DFT results

Al1 Mn1 Pt1(11-20) slab in P63/mmc, film thickness 8.6 Å; GGA-PBEsol; net magnetization: 1.2 μ_B/atom
Ga6 S1 Se5, point defect V_Ga^{0} (site 1 of 6) in a sheet, 36-atom supercell, elemental reference states; r2SCAN+D3(BJ)-ATM (remark: doubtful: it includes the strain energy of another functional's geometry); formation enthalpy: 3.1 eV
Al6 Cu2 Ni1 Pt1 in P3m1, point defect Ga_Al (site 6 of 6), 1 in every 24 substituted; r²SCAN; substitutional energy: 0.4 eV
Co1 Mo3 Ni2 Si3(010) slab in Imm2, film thickness 8.1 Å; HSE (remark: doubtful: it includes the strain energy of another functional's geometry); surface energy per unit area: 1.9 J/m²
Hf2 Se2 Te4 Ti1, point defect Bi_Te (next to 3 Hf) in a sheet, 1 in every 12 substituted; r²SCAN; lattice parameter a: 3.825 Å; cell length b: 20.02 Å; distance between the outermost atomic planes: 3.845 Å; average distance from the impurity site to the 3 nearest atoms: 3.036 Å; relative variation of the area per atom: -0.943 %
Co5 Ge1 Mn6(010) slab in Cmmm, film thickness 6.0 Å; r²SCAN (remark: doubtful); workfunction: 4.5 eV
C11b Cr2Al in I4/mmm, Zn substituting for Al, 1 in 9; r²SCAN; substitutional energy: 0.9 eV
Ir3Si in I4/mcm, (101) surface, 6.6 Å film; mBEEF; workfunction: 5.3 eV
Hf1 In2(001) slab in I41/amd, film thickness 13.4 Å; r²SCAN; surface energy per unit area: 1.2 J/m²
Co2P2O7 in C2/m, (110) surface, 5.0 Å film; HSE; net magnetization: 0.5 μ_B/atom
La1 Ni1 P1 in P63/mmc, point defect Pd_Ni, 1 in every 12 substituted; GAM (remark: doubtful: it includes the strain energy of another functional's geometry); substitutional energy: -0.3 eV
Ag1 Cl3 Na2(010) slab in Immm, film thickness 11.1 Å; HSEsol; conduction band minimum below the vacuum level: 2.5 eV